First-principles data

crystal & case & theory & remark & result \\
\hline
bare Ru(0001) & reaction Hf(NMe2)4 → C8H23HfN4* + H* (by C-H scission; Hf(NMe2)4 = tetrakis(dimethylamido)hafnium) at a full inhibitor layer of diethyl sulfide (bound by Et2S → C2H5S* + C2H5*; 2.5 per nm²), less one molecule per cell,, 1.57 nm² cell, gas at 10 Pa & transition-state theory on rev-vdW-DF2//r2SCAN+rVV10 & not checked against measurements; the inhibitors move aside, over an unknown barrier; with estimated vibrations & Arrhenius activation energy referenced to the adsorbed state at 250 °C 0.57 eV; log10 of the first-order rate constant for reaction of the adsorbed species, in s⁻¹, at 250 °C 3.1; log10 of the reactive sticking probability at 250 °C -7.3 \\
the gas-phase dissociative ionization e⁻ + MoClI → MoCl + I⁺ + 2 e⁻ & - & r2SCAN-D4//ωB97X-D3(BJ) & not checked against measurements; includes a large, rough spin-orbit shift & thermochemical threshold at 0 K 13.06 eV \\
isolated neutral Ag–Bi atom pair & head-on approach along the lowest potential curve found, at the stated c.m. energy & scalar-relativistic CCSD(T) & not checked against measurements & minimum interatomic separation R$_{min}$ in a collision at 300 eV 1.026 angstrom; minimum interatomic separation R$_{min}$ in a collision at 1000 eV 0.768 angstrom \\
gas-phase reaction Ti(CH2SiMe3)Cl3 → TiCl3 + CH2SiMe3 & - & a collision-limit estimate on CCSD(T)//PBE0-D3(BJ) & not checked against measurements & log10 of an upper bound on the high-pressure rate constant in s⁻¹ at 200 °C -7.1; log10 of an upper bound on the high-pressure rate constant in s⁻¹ at 300 °C -2.4; log10 of an upper bound on the high-pressure rate constant in s⁻¹ at 400 °C 0.9 \\
isolated neutral C–Ne atom pair & vs. E$_{cm}$, classical scattering on the repulsive part of V(r), lowest state found & scalar-relativistic LDA & not checked against measurements & diffusion cross section at 100 eV 1.33 Å²; diffusion cross section at 300 eV 0.714 Å²; diffusion cross section at 1000 eV 0.286 Å²; diffusion cross section at 3000 eV 0.0951 Å² \\
α-Sb$_{2}$Te$_{3}$ & Mo substitutional on Sb, chemical potentials referenced to the elemental phases & r2SCAN+rVV10 with HSE06 band edges & an unsure finite-size correction; not checked against measurements & E$_{form}$ (E$_{F}$ at midgap) 0.37 eV; thermodynamically stable charge state at E$_{F}$ = E$_{VBM}$ + E$_{g}$/2 0.00 e \\
otherwise H-saturated Si(001)(2×1) & reaction B2H6(g) → BH3* + BH3(g) (dissociative adsorption) at the two atoms of one dimer (bare Ge and bare Ge), cell cross-section 2.36 nm² parallel to the surface & RPBE//r2SCAN+rVV10 & not checked against measurements & binding energy before reaction (negative if bound) 0.18 eV; overall reaction energy, from separated reactants to separated products 0.90 eV \\
*AlHCl$_{2}$ → *AlHCl + *Cl on the Al/Ni-terminated NiAl(110) facet & - & r2SCAN+rVV10//rev-vdW-DF2 & this method puts whole depositions too far uphill & Δ$_{r}$E for separately adsorbed species 0.39 eV \\
sublimation 1/2 Fe2(C4H14NSi2)4(s) → FeC8H28N2Si4(g) (C4H14NSi2 has SMILES C[SiH](C)[N-][SiH](C)C) & molecular crystal, sp. gr. P$\bar{1}$, Z(primitive) = 1 & r2SCAN-D4//rev-vdW-DF2 & the same calculation in rev-vdW-DF2 missed its lab check on differences between like compounds; the crystal's bond lengths may be wrong, to judge by measurements & sublimation energy at 0 K without ZPE 175.3 kJ/mol; ΔH$_{sub}$(298 K) estimated as ΔE$_{static}$ − 2RT 170.3 kJ/mol \\
TiI3 + I⁺ dissociation channel of isolated TiI4⁺ & - & ωB97M-V//ωB97X-D3(BJ) & not checked against measurements; unsure, as CCSD(T) disagrees; includes a large, rough spin-orbit shift & fragmentation energy at 0 K 3.16 eV \\
the aqueous oxidation of the Si-Ge bond of Si(GeH3)(OH)2-GeH3 (a cluster model of SiGe) by HO2⁻ & 3 further explicit waters, etchant at 1 mol/L, multistep oxidation & B3LYP-D4/C-PCM & this method missed its lab check; ωB97M-V's barriers for Ge and SiGe are far above those from measured etch rates & Gibbs energy change at 25 °C on going from the structure at the foot of the ωB97M-V barrier to the one at its top 50.0 kJ/mol \\
amorphous SiBCN with 8% H (modelled as Si28B24N54C8H10) & one CH4 molecule, at one cell's lowest site, centred 2.84 Å from the nearest atom of the undisturbed glass, closest contact H to H 2.43 Å, at rest & r2SCAN+rVV10 & the glass is a bond-switching model; for the intact gas, which may also react with the glass & highest harmonic frequency of the guest (host atoms fixed) 3120 cm-1; guest harm. vib. freq. (2nd highest, glass fixed) 3110 cm-1; harmonic vibrational frequency of the guest's 3rd highest mode with the glass atoms frozen 3100 cm-1; harmonic vibrational frequency of the guest's 4th highest mode with the glass atoms frozen 2990 cm-1; harmonic vibrational frequency of the guest's 5th highest mode with the glass atoms frozen 1550 cm-1; harmonic vibrational frequency of the guest's 6th highest mode with the glass atoms frozen 1540 cm-1 \\